Calculations on tetragonal La2SbAs (P4/mmm) with DFT-LDA yield a computed band gap of 0.00 eV. Calculations on trigonal Sn2PtSe6 (P-3m1) with rev-vdW-DF2 yield a lowest optical phonon at the zone centre (negative if imaginary) of 18.88 cm⁻¹. With MACE-MPA-0 (machine-learned potential), we obtain for tetragonal TaTiW6 (P4/mmm) a volume of 16.3 Å³ per atom. Calculations on orthorhombic Ti2Al3 (Fdd2) with HISS+SOC yield a computed band gap of 0.00 eV. With HSE06 hybrid DFT, we obtain for trigonal CaCd5As4 (P-3m1) (remark: doubtful) a computed smallest direct gap of 0.366 eV. With HISS+SOC, we obtain for hexagonal tungsten tetraboride (P6_3/mmc) a volume of 8.1 Å³ per atom. With MACE-MPA-0+D3(BJ) (machine-learned potential), we obtain for rhombohedral Sr2TeBr2 (R-3m) (+0.75% [0001] uniaxial strain) a lowest optical phonon at the zone centre (negative if imaginary) of 53.08 cm⁻¹. With HSE06+D3(BJ), we obtain for trigonal V2TiS5Te (P3m1) a density of states within about 0.2 eV of the Fermi level of 0.153 states/eV per atom, a spin polarisation near the Fermi level of 14.14 % and a largest spin moment on one atom of 1.184 μB. With r2SCAN meta-GGA, we obtain for hexagonal disodium hexafluorotitanate (P-62m) a lowest optical phonon at the zone centre (negative if imaginary) of 79.16 cm⁻¹, a mean electronic relative permittivity of 2.661, a long-wavelength refractive index (mean over directions) of 1.631 and a birefringence (extraordinary less ordinary index) of 0.130. Measurements on Na2TiF6 (hexagonal, P321) find a refractive index of 1.412 (at 589 nm, along c). With DFT (PBEsol), we obtain for tetragonal MgBeGe2P4 (I-4) (remark: doubtful) an electron effective mass of 0.41 electron masses. Calculations on tetragonal K3OCl (P4/mbm) with WC yield a computed band gap of 1.22 eV. Calculations on hexagonal MoAlB4 (P6/mmm) (-2.4% [1-100] uniaxial strain) with r2SCAN meta-GGA yield a volume of 8.5 Å³ per atom. Calculations on tetragonal As2O2Se (I4/mmm) with DFT-LDA yield a computed band gap of 0.00 eV. Calculations on α-SnS (Pnma) (at 3 GPa) with r2SCAN meta-GGA (remark: without LO-TO splitting) yield a highest zone-center phonon of 297 cm⁻¹. Calculations on monoclinic PtGeS2Se (C2/m) with r2SCAN meta-GGA (remark: doubtful: it includes the strain energy of another functional's geometry) yield a formation energy of -0.44 eV per atom. Calculations on cubic TiFeNiAl (F-43m) (under biaxial strain of +4.5% in the (001) plane) with EAM (force field) yield an energy relative to the unstrained cell of 11.48 meV/atom and a mean in-plane stress, positive in tension of 3.145 GPa. Calculations on tetragonal B3N2As (I-4m2) (+0.75% [110] uniaxial strain) with GFN1-xTB (tight binding) yield an energy relative to the unstrained cell of 0.597 meV/atom and a uniaxial stress, positive in tension of 3.096 GPa. With DFT (PBEsol), we obtain for trigonal molybdenum hemicarbide (P-31m) a volume of 12.2 Å³ per atom. Calculations on orthorhombic Sr2CoO3 (Immm) with DFT-LDA (remark: doubtful: it includes the strain energy of another functional's geometry) yield a formation energy of -2.49 eV per atom. Calculations on cubic LiScNiSn (F-43m) with rVV10 yield an elastic constant C44 of 77.26 GPa, a Poisson's ratio (Hill average) of 0.222, a longitudinal speed of sound in a polycrystal of 5.367 km/s, a transverse speed of sound in a polycrystal of 3.210 km/s and an elastic Debye temperature of 419.5 K. Calculations on tetragonal MgHg2Zn2Se5 (I-4m2) with DFT (PBEsol) yield a formation energy of -0.57 eV per atom. With rVV10, we obtain for rhombohedral Sc2N (R-3m) a volume of 16.1 Å³ per atom. With DFT (PBEsol), we obtain for FeCo4Ge3 (P4/mmm) a density of states within about 0.2 eV of the Fermi level of 0.858 states/eV per atom, a spin polarisation near the Fermi level of -47.22 %, a shear modulus (Hill average) of 38.20 GPa, a Young's modulus (Hill average) of 107.0 GPa, an elastic constant C11 of 212.1 GPa and an elastic constant C12 of 187.8 GPa. Calculations on tetragonal NiPtB2 (I-4m2) (pressurized to 4.5 GPa) with r2SCAN meta-GGA yield a lowest optical phonon at the zone centre (negative if imaginary) of 151.1 cm⁻¹. Calculations on hexagonal TiPtSi (P6_3mc) with DFT (PBEsol) yield a transverse speed of sound in a polycrystal of 2.752 km/s and an elastic Debye temperature of 371.7 K. With DFT (PBEsol), we obtain for cubic Ta2WRu (Fm-3m) (remark: without LO-TO splitting) a highest zone-center phonon of 207 cm⁻¹. With HSEsol, we obtain for SnPt3Ge2 (P6/mmm) (remark: without LO-TO splitting) a highest zone-center phonon of 255 cm⁻¹. Calculations on Lu2PbI2 (R-3m) (-0.75% biaxial strain in the (0001) plane) with HSE06+D3(BJ) yield a computed band gap of 0.24 eV. With rVV10, we obtain for monoclinic SiTe2F5 (C2/m) a density of states within about 0.2 eV of the Fermi level of 0.239 states/eV per atom, a shear modulus (Hill average) of 14.31 GPa, a Young's modulus (Hill average) of 37.64 GPa and a Poisson's ratio (Hill average) of 0.315. Calculations on tetragonal Sc3ZrSb2 (P-4m2) with PET-MAD-S 1.6 (machine-learned potential) yield a formation energy of -0.86 eV per atom. Calculations on tetragonal Sc3RuAg2 (P4/mmm) with HSEsol yield a bulk modulus of 107 GPa. Calculations on V2Ru3Ir3 (P-6m2) with AM05 yield a computed band gap of 0.00 eV.